MACE-MPA-0 (machine-learned potential) run on orthorhombic Mg₅Zn₂In in Fmmm, orthorhombic, Au substituting for In (Au_{In}), 1 in 4 (remark: doubtful) finished: substitution energy = -1.28 eV
GGA-PBEsol run on monoclinic Sr₂MgTeO₆ in C2/m, monoclinic, S substituting for O (S_{O}) (5-fold site), 1 in 24 finished: substitution energy = 3.89 eV
r2SCAN+D3(BJ) run on ZrS3 in P21/m, I substituting for S (site 2 of 3), 1 in 24 finished: substitution energy = 0.94 eV
PET-OMat-S (machine-learned potential) run on rhombohedral K₂TlAsCl₆ in R3, rhombohedral, Sr substituting for K (Sr_{K}) (site 1 of 2), 1 in 6 finished: substitution energy = -1.23 eV
vdW-DF-cx run on tetragonal NbRhCo₂ in P4/mmm, tetragonal, Fe substituting for Rh (Fe_{Rh}), 1 in 8 (remark: doubtful: it includes the strain energy of another functional's geometry) finished: substitution energy = 1.01 eV
r2SCAN+rVV10 run on orthorhombic Ag₂CoAlF₇ in Imma, orthorhombic, O substituting for F (O_{F}) (next to 2 Co), 1 in 28 (remark: doubtful: it includes the strain energy of another functional's geometry) finished: substitution energy = 1.91 eV
r2SCAN+rVV10 run on rhombohedral Te₄O₉ in R3̄, rhombohedral, Zr substituting for Te (Zr_{Te}) (6-fold site), 1 in 8 finished: substitution energy = -4.59 eV
DFT-LDA run on monoclinic ZnAl₃ in C2/m, monoclinic, Ga substituting for Zn (Ga_{Zn}), 1 in 9 (remark: doubtful: it includes the strain energy of another functional's geometry) finished: substitution energy = 0.02 eV
HSE06 hybrid DFT run on Ba2ZnAs2 in C2/c, Ga substituting for Zn, 1 in 6 (remark: doubtful: it includes the strain energy of another functional's geometry) finished: substitution energy = 0.75 eV
r2SCAN+SOC run on orthorhombic Cs₃H₂F in Immm, orthorhombic, Ba substituting for Cs (Ba_{Cs}) (site 2 of 2), 1 in 27 (remark: doubtful) finished: substitution energy = 0.14 eV
WC run on rhombohedral SrSnO₃ in R3̄c, rhombohedral, Sb substituting for Sn (Sb_{Sn}), 1 in 8 (remark: doubtful: it includes the strain energy of another functional's geometry) finished: substitution energy = 1.34 eV
GGA-PBEsol run on rhombohedral LiAlPb₂O₆ in R3, rhombohedral, Cd substituting for Li (Cd_{Li}), 1 in 4 (remark: doubtful: two programs disagree under PBEsol) finished: substitution energy = 1.78 eV
HSE06 hybrid DFT run on Ti8Nb2CrSb5 in C2, Sn substituting for Sb (next to 2 Nb and 8 Ti), 1 in 10 finished: substitution energy = 0.69 eV
GGA-PBEsol run on Ti3Ru8Al5 in I4mm, Sn substituting for Al (site 1 of 5), 1 in 10 finished: substitution energy = 0.82 eV
SevenNet-l3i5 (machine-learned potential) run on rhombohedral Sc₄RhPd₂Ga in R3̄m, rhombohedral, In substituting for Ga (In_{Ga}), 1 in 4 finished: substitution energy = 0.60 eV
r2SCAN meta-GGA run on trigonal NbW₄CN₄ in P3m1, trigonal, As substituting for N (As_{N}) (site 2 of 4), 1 in 16 finished: substitution energy = 2.75 eV
SevenNet-0 (machine-learned potential) run on orthorhombic YbAgSe₂ in P2₁2₁2₁, orthorhombic, Hg substituting for Ag (Hg_{Ag}), 1 in 8 finished: substitution energy = -0.57 eV
PET-OMat-S (machine-learned potential) run on Hf2ZrVN4 in R3m, Ta substituting for Hf (site 2 of 2), 1 in 8 (remark: doubtful: the cells may differ in a second way, such as a distortion that only some of them made, so their differences needn't come from the stated change) finished: substitution energy = 1.56 eV
PET-OMat-S (machine-learned potential) run on CaZnIn in P31m, Ni substituting for Zn, 1 in 9 finished: substitution energy = 0.29 eV
PBEsol+D3(BJ) run on MgCd2Sn3O6 in P1, Ga substituting for Cd (site 1 of 2), 1 in 4 (remark: doubtful: it includes the strain energy of another functional's geometry) finished: substitution energy = 0.06 eV
r2SCAN+rVV10 run on tetragonal Hf₂Ge in I4/mcm, tetragonal, Fe substituting for Ge (Fe_{Ge}), 1 in 8 finished: substitution energy = 3.08 eV
MACE-MPA-0 (machine-learned potential) run on orthorhombic Y₂Ir₃GaSi₄ in C222, orthorhombic, Sn substituting for Si (Sn_{Si}) (site 3 of 3), 1 in 12 finished: substitution energy = 0.82 eV
HSE06 hybrid DFT run on orthorhombic AgSbS₂ in Pnma, orthorhombic, P substituting for Sb (P_{Sb}), 1 in 8 (remark: doubtful: it includes the strain energy of another functional's geometry) finished: substitution energy = 0.43 eV
r2SCAN meta-GGA run on tetragonal CaPt₄Si₂ in P4₂/mnm, tetragonal, Na substituting for Ca (Na_{Ca}), 1 in 4 finished: substitution energy = 1.60 eV